- rhombohedral barium titanium oxide, Pt in an interstitial position: r2SCAN with HSE06 band edges (remark: a lower state may be missing) ZPL position for electron capture by a center of charge +3 2.93 eV, lattice relaxation energy for electron capture by the +3 charge state 0.76 eV, mean energy of the phonons coupled to electron capture by a center of charge +3 70 meV, lower limit on the Huang–Rhys factor for electron capture by a center of charge +3 10.7, configuration-coordinate crossing-point barrier for electron capture by the +3 charge state 1.56 eV, emission FWHM at 300 K for electron capture in charge state +3 0.58 eV
- alpha-quartz silicon dioxide (space group #154), complex of a S substitutional on O and a Si vacancy, in its lowest form at each charge: DD-r2SCAN (remark: depends on the cell's size; not checked against measurements) lowest principal value of the defect elastic dipole, q = -2, Fermi energy at the valence-band maximum (expansion positive) -12.2 eV, elastic dipole P_mid (intermediate eigenvalue, positive for outward expansion of the crystal), charge -2, E_F = VBM 3.8 eV, P_1 in the -2 charge state for E_F = E_v (elastic dipole principal values ordered P_1 ≥ P_2 ≥ P_3, positive for dilatation of the crystal) 7.5 eV
- amorphous ternary oxide containing indium and zinc in a mole ratio of 1 to 3, O atom (bonded to 4 Zn; 4.00 Å from the defect) at an O vacancy (charge +2; the missing O was bonded to 4 Zn; nearest metals Zn at 1.5 Å, Zn at 1.9 Å, Zn at 2.8 Å, Zn at 2.9 Å and Zn at 3.0 Å): HSE06 on r2SCAN geometries (remark: such values missed their lab check; a learned potential made the glass; includes a lasting rearrangement of the glass) C_Q (e²qQ/h) of ¹⁷O -3.04 MHz
- initially bare bixbyite Y2O3(111), after replacing 6.2 O per nm² by 2 Br each, reaction O(surface) + 2 HBr(g) → 2 Br(surface) + H2O(g), 1.94 nm² cell: r2SCAN+rVV10 (remark: not checked against measurements; a rebuilt layer, which a real surface needn't reach) average reaction energy from zero to this coverage -2.12 eV, mean ΔE_rxn from 4.6 nm⁻² up to this coverage -0.62 eV
- H-terminated Si(100)-(2×1) (one H per dimer atom), band of the rock of CH3 bonded to C (mixed with the C-C stretch of CH3 bonded to C; the 3rd highest in wavenumber of 5 such; 5 modes per cell) at the reacting site after the step Si-H* + Mo(NtBu)2(NMe2)2 → Si-Mo(NtBu)2(NMe2)* + HNMe2, 1.2 nm² cell: rev-vdW-DF2 (remark: the product may have lower forms) intensity-weighted band center in the harmonic approximation 907 1/cm
- Mo (space group Im-3m), cleavage through a sheet of P on Mo sites in the (100) plane, 2.52 P per nm² or 1 per 4 primitive cells of the plane, neutral cell, cut between atomic planes 1.58 Å apart: r2SCAN (remark: r2SCAN probably overstates the clean faces' magnetism) cleavage stress σ at an opening of 2.2 Å (unrelaxed) 10.7 GPa
- InAlP2 (space group P-4m2), Ba on In's site: r2SCAN with HSE06 band edges (remark: such peaks were too low in GaN; this method missed its lab check on levels) peak photon energy emitted if electron capture by the 0 charge state is radiative 1.19 eV
- gaseous SiMe3Br, name: bromotrimethylsilane: G0W0@ωB97X-D3(BJ)//ωB97X-D3(BJ) (remark: not checked against measurements) IE of occupied level 8, numbered from the top with degenerate levels merged 22.4 eV, IE of occupied level 9, numbered from the top with degenerate levels merged 23.1 eV, IE of occupied level 10, numbered from the top with degenerate levels merged 23.8 eV
- an O vacancy with added 2 H near the interface of monoclinic HfO2(001) on amorphous SiO2, 5.9 Å into the monoclinic HfO2 from interface 1: HSE06 (remark: one site in one model; its depth differs with its charge) net spin moment, q = +2 0.00 Bohr magnetons
- orthorhombic (Pca2_1) HfO2(001) ferroelectric capacitor with B-terminated TiB2(0001) electrodes at zero bias, 8 cation planes thick, AlB2-type TiB2 strained to fit the film, abrupt single-domain model, polarization counted from cubic fluorite: LDA on r2SCAN+rVV10 geometries (remark: the same calculation in HSE06 missed its lab check) depth of the valence-band maximum below the electrode Fermi level (P toward the interface) 1.60 eV
- clean GaAs (110), reaction Sn (adatom) + Ga (top layer) → Sn (top layer) + Ga (adatom) (incorporation of an adatom), 1.35 nm² cell: ωB97M-V//r2SCAN+rVV10 (remark: not checked against measurements) incorporation energy (negative if favorable) -0.14 eV
- uncovered Ru(10-10) surface, etch step HF(g) → F (on 1 Ru) + H (on 3 Ru) (HF breaking its H-F bond), 0.92 nm² cell: transition-state theory on RPBE//r2SCAN+rVV10 (remark: not checked against measurements; its electronic state is in doubt; r2SCAN+rVV10's magnetism here may be an artefact) log10 of the rate in s⁻¹ at which a free site reacts over the barrier with the gas at 1 Torr, 600 °C 2.2
- amorphous oxide with a metal composition of In:Ga:Zn = 3:1:2, O atom (bonded to 3 In; 2.45 Å from the defect) at an O vacancy holding one H (charge +1; as H on metal; the missing O was bonded to 3 In and 1 Ga; nearest metals Ga at 1.9 Å, In at 2.2 Å, In at 2.3 Å, In at 2.7 Å and Zn at 3.0 Å): r2SCAN (remark: such values missed their lab check; a learned potential made the glass) C_Q (e²qQ/h) of ¹⁷O 4.72 MHz, asymmetry η_Q of the quadrupole coupling tensor 0.50
- gaseous ReO2F2, name: difluorodioxorhenium: G0W0@ωB97X-D3(BJ)//ωB97X-D3(BJ) (remark: not checked against measurements) IE of occupied level 1, numbered from the top with degenerate levels merged 10.1 eV, IE of occupied level 2, numbered from the top with degenerate levels merged 13.2 eV, IE of occupied level 3, numbered from the top with degenerate levels merged 14.0 eV, IE of occupied level 4, numbered from the top with degenerate levels merged 14.6 eV, IE of occupied level 5, numbered from the top with degenerate levels merged 14.7 eV, IE of occupied level 6, numbered from the top with degenerate levels merged 15.1 eV
- fluorinated monoclinic HfO2(001) with 7.6 × 10¹⁴ bridging F atoms/cm², C atom (bonded to 3 H and N; one of 8 alike) of intact adsorbed Hf(NMe2)4, coverage 0.95 per nm²: r2SCAN on r2SCAN+rVV10 geometries (remark: one of several forms of this termination; the surface is metastable, as it has a lower form) C Bader charge (ground state) 0.31 e, Bader charge of C with the core hole (hole charge included) -0.81 e, increase in the adsorbate's Bader electron population with the core hole (an overestimate of the charge transfer) 0.15, CLS_max − CLS_min for C 1s over like atoms (initial state) 0.42 eV
- RhCl2/Rh(100): optB88-vdW//rev-vdW-DF2 (remark: the same calculation in rev-vdW-DF2 missed its lab check) formation energy relative to Rh(s), HCl(g) and H2(g) -1.98 eV
- CuAl2 (space group I4/mcm), randomly placed P atoms on Al sites, 6.2 per 100 lattice sites, or 9% of the Al sites: PBEsol root-mean-square displacement of atoms from their ideal lattice positions 0.11 Å, maximum principal strain of any cell against the equal-volume ideal crystal, uncertainty up to 2 percentage points 1.1 %
- amorphous In-Ga oxide (In:Ga = 2:1), In atom (bonded to 6 O; 3.51 Å from the defect) at an O vacancy (charge +2; the missing O was bonded to 2 In and 1 Ga; nearest metals In at 2.2 Å, In at 2.2 Å, Ga at 2.9 Å, In at 3.1 Å and Ga at 3.2 Å): LAK on r2SCAN geometries (remark: such values missed their lab check, which had only other elements; a learned potential made the glass) ¹¹⁵In nuclear quadrupole coupling constant (C_Q) 149 MHz
- C (space group Fd-3m), In on C's site, charge 0, spin 1/2, about C3v symmetry, nucleus: C with 4 C at 1.52 to 1.55 Å, 2.27 Å from the atom with the most spin, mean of 3 alike: HSE06 ¹³C hyperfine tensor eigenvalue with the smallest absolute value 23.6 MHz, intermediate-magnitude principal value of the ¹³C hyperfine tensor 23.9 MHz, largest-magnitude principal value of the ¹³C hyperfine tensor 41.2 MHz, core-polarization correction to the ¹³C Fermi-contact hyperfine coupling -5.58 MHz
- inward diffusion of O at the Si/Ti-terminated TiSi(210) surface, axes b < c < a, the most weakly bound atom of an adsorbed layer of 10.3 O atoms/nm² (10 per cell), with the others left on the surface, from its most stable site up to 2.15 Å deep to that 2.15 to 4.3 Å deep: r2SCAN+rVV10 + harmonic transition-state theory on rescaled rev-vdW-DF2 geometries and vibrations (remark: not checked against measurements) log₁₀[k(200 °C)/s⁻¹] -19.5, log₁₀[k(300 °C)/s⁻¹] -13.8, log₁₀[k(400 °C)/s⁻¹] -9.8
- tetragonal germanium oxide, Ni substitutional on Ge, charge -1, spin 1/2, about D2h symmetry, nucleus: O with 2 Ge at 1.85 to 1.88 Å and 1 Ni at 1.88 Å, 1.88 Å from the atom with the most spin, mean of 4 alike: r2SCAN on HSE06 geometries (remark: in a test radical the isotropic part was over 25% off the all-electron value) a_iso(¹⁷O) -13.6 MHz, ¹⁷O anisotropic hfi parameter (A∥ − a)/2 1.06 MHz
- Ir(111) with no preadsorbed species, band of the symmetric C-H stretch of CH3 bonded to C (the lower in wavenumber of 2 such; one mode per cell) at the reacting site after the step ZnEt2 → ZnEt* + Et*, 1.0 nm² cell: PBEsol (remark: the product may have lower forms) avg. bond length (stretching bonds) 1.111 Å
- Hf0.5Zr0.5O2:Ba (Pca2₁, 3.12% cation-site substitution, 1.56% of O sites vacant for charge balance), (001) film at -2% biaxial strain, one quasi-random Zr16Hf15BaO63 cell, lowest unconstrained path found for polarization reversal in 32 formula units: HSE06 on r2SCAN+rVV10 geometries (remark: not checked against measurements) energy barrier to polarisation reversal, ΔE_b 31.6 meV per formula unit
- a single Mg adatom at a close-packed step of Au(100): transition-state theory on r2SCAN+rVV10 (remark: this method missed its lab check on barriers) k_terrace per path for hopping (T = 25 °C) 6.7 s⁻¹, k_terrace per path for hopping (T = 100 °C) 1700 s⁻¹, k_terrace per path for hopping (T = 250 °C) 930000 s⁻¹, k_terrace per path for hopping (T = 400 °C) 3.1e+07 s⁻¹
- hydrolysis of the Si–O bond in the SiO2 cluster model Si(OSiH3)(OH)2-OH by H2O in aqueous solution, 3 further explicit waters, in pure water, associative path: ωB97M-V/SMD//B3LYP-D4 (remark: this method missed its lab check) G(reactant complex) − G(separated reactants) at 25 °C 11.5 kJ mol⁻¹, activation free energy from the separated reactants to the first transition state (Si–O bond formation) at 25 °C 54.5 kJ mol⁻¹, ΔG of the first intermediate (adduct) vs. separated reactants at 25 °C 53.9 kJ mol⁻¹, Gibbs free energy of the second intermediate (adduct) relative to the separated reactants at 25 °C 84.8 kJ mol⁻¹, Gibbs energy of the third reaction intermediate (adduct) minus the summed Gibbs energies of the individual reactants at 25 °C 50.8 kJ mol⁻¹, ΔG‡ of TS4 (Si–O bond scission) measured from the separated reactants at 25 °C 55.7 kJ mol⁻¹
- gas-phase ion-pair formation e⁻ + SnMe(OMe)2 → SnMe(OMe)⁻ + OCH3⁺ (rearranged) + e⁻: CCSD(T)//ωB97X-D3(BJ) (remark: not checked against measurements) thermodynamic threshold energy at 0 K 8.32 eV
- H3O⁺-assisted cleavage of the Si–N bond of Si(NHSiH3)(OH)2-NHSiH3 (a Si3N4 model cluster) by H3PO4 in water, 3 further explicit waters, etchant at 1 mol/L, its parts already together, associative path: B3LYP-D4/C-PCM (remark: this method missed its lab check; ωB97M-V's Si-N barriers are far below those from measured etch rates) Gibbs free energy increase at 25 °C between the two points that define the ωB97M-V barrier 18.4 kJ mol⁻¹
- SiH3N(CH3)2 adsorbed on silicon-terminated CoSi2(111) with a precoverage of 3.4 ethylcyclopentadienyl per nm², 1.49 nm² cell: RPBE//rev-vdW-DF2 (remark: the same calculation in rev-vdW-DF2 missed its lab check on clean surfaces; the layer has a lower arrangement that the search missed; the clean surface's cell may differ in width; it binds differently on the clean surface) ΔΔE_ads vs. clean surface (positive = weaker binding) 0.15 eV
- disilicon dinitride oxide (Si2N2O) (space group #36), Sc substitutional on Si, charge -1, atom: N with 2 Si at 1.66 Å and 1 Sc at 2.00 Å, 2.0 Å from the defect: r2SCAN ΔSCF (remark: such values missed their lab check) E_B(N 1s) − E_B(N 1s, perfect crystal) -2.00 eV, initial-state term of ΔE_B(N 1s) (defective minus perfect crystal) -1.82 eV, final-state contribution to the N 1s core-level shift relative to the perfect crystal -0.18 eV
- Si-N bond scission by aqueous HF in SiF3-N(SiH3)2 (a model cluster for Si3N4), 1 further explicit water, etchant at 1 mol/L, associative path: r2SCAN-D4/SMD//B3LYP-D4 (remark: this method missed its lab check) G(reactant complex) − G(separated reactants) at 25 °C 24.6 kJ mol⁻¹, Gibbs free energy difference ΔG at 25 °C of transition state 1 (Si-F formation accompanied by H transfer) with respect to the sum of the isolated reactants 30.4 kJ mol⁻¹, ΔG of the first intermediate (adduct) vs. separated reactants at 25 °C 26.3 kJ mol⁻¹, G(TS2) − G(separated reactants) for H transfer at 25 °C 56.2 kJ mol⁻¹, Gibbs free energy of the second intermediate (adduct) relative to the separated reactants at 25 °C -6.8 kJ mol⁻¹, Gibbs free energy of TS3 (Si-O bond formation) relative to the separated reactants at 25 °C 7.4 kJ mol⁻¹
- amorphous oxide with a metal composition of In:Ga:Zn = 5:1:6, O atom (bonded to 3 In and 1 Zn; 2.86 Å from the defect) at an O vacancy with one H 2.7 Å away (charge -1; as H on metal; the missing O was bonded to 1 In and 3 Zn; the metals nearest to the vacant site are Zn at 1.6 Å, Zn at 1.8 Å, In at 2.0 Å, Zn at 2.2 Å and Zn at 3.1 Å): r2SCAN (remark: such values missed their lab check; a learned potential made the glass; it may ionize in a larger cell; metals trap two of the electrons, and in HSE06 such forms are almost never as stable as charge +1; the sign means little, as η is near 1) C_Q (e²qQ/h) of ¹⁷O 1.26 MHz, asymmetry η_Q of the quadrupole coupling tensor 0.92
- zinc-blende carborundum, C self-interstitial, 3C polytype, charge +2, D2d symmetry: PBEsol at r2SCAN's lattice C-C bond distance at the defect site 1.274 Å